Computed values

[DFT-r2SCAN] LaNi2B2 (C2/c): plasma frequency = 2.96 eV, rms Fermi velocity = 3.04 ×10⁵ m/s, resistivity times mean free path = 18.0 ×10⁻¹⁶ Ω m², lowest plasma frequency = 2.79 eV, highest plasma frequency = 3.20 eV, resistivity times mean free path along best axis = 16.2 ×10⁻¹⁶ Ω m²